Simulation summary

V_Mo^{0} in HfMoN2 in P-6m2 (supercell of 36 atoms) was studied in PBE, where its average nearest-neighbor outward relaxation at the defect site equals 0.126 Å and its largest atomic shift in the host crystal equals 0.152 Å.
A neutral Cu vacancy in L12 AuCu3 in Pm-3m (32-atom cell) was studied in PBE, where its average nearest-neighbor outward relaxation at the defect site equals -0.019 Å and its largest atomic shift in the host crystal equals 0.063 Å.
Within r2SCAN, V_Pt^{0} in MnPtSb in F-43m (supercell of 24 atoms) is found to have an average nearest-neighbor outward relaxation at the defect site of -0.104 Å and a largest atomic shift in the host crystal of 0.136 Å.
Within PBEsol, Si_Ge^{0} in ordered Si0.5Ge0.25Sn0.25 in P3m1 (supercell of 36 atoms) is found to have an average nearest-neighbor outward relaxation at the defect site of -0.041 Å and a largest atomic shift in the host crystal of 0.045 Å.
Within PBE, V_Si^{0} (site 1 of 6) in ordered Ge0.625Si0.375 in P1 (supercell of 32 atoms) is found to have an average nearest-neighbor outward relaxation at the defect site of -0.133 Å and a largest atomic shift in the host crystal of 0.493 Å.
Within PBE+D3(BJ), Sb_Te^{0} (site 4 of 6) in BiSb3Te6 in P1 (supercell of 30 atoms) is found to have an average nearest-neighbor outward relaxation at the defect site of -0.128 Å and a largest atomic shift in the host crystal of 0.163 Å.
Within r2SCAN, V_Sr^{0} in SrAg2 in Imma (supercell of 24 atoms) is found to have an average nearest-neighbor outward relaxation at the defect site of -0.029 Å and a largest atomic shift in the host crystal of 0.130 Å.
Within PBEsol, Si_Ge^{0} in ordered Sn0.5Si0.25Ge0.25C in P-4m2 (supercell of 32 atoms) is found to have an average nearest-neighbor outward relaxation at the defect site of -0.075 Å and a largest atomic shift in the host crystal of 0.076 Å.
V_Fe^{0} in BeFeNiSi in F-43m (supercell of 32 atoms) was studied in PBEsol, where its average nearest-neighbor outward relaxation at the defect site equals -0.058 Å and its largest atomic shift in the host crystal equals 0.072 Å.
V_N^{0} (next to 4 Sc and 2 Y) in YSc3InN5 in Cm (supercell of 30 atoms) was studied in PBEsol, where its average nearest-neighbor outward relaxation at the defect site equals 0.086 Å and its largest atomic shift in the host crystal equals 0.127 Å.
Sc_In^{0} in Sc3InGa2N6 in P3m1 (supercell of 48 atoms) was studied in r2SCAN, where its average nearest-neighbor outward relaxation at the defect site equals -0.033 Å and its largest atomic shift in the host crystal equals 0.051 Å.
A neutral Mo vacancy in NbMoS2Se2 in P-6m2 (24-atom cell) was studied in rev-vdW-DF2, where its average nearest-neighbor outward relaxation at the defect site equals -0.023 Å and its largest atomic shift in the host crystal equals 0.026 Å.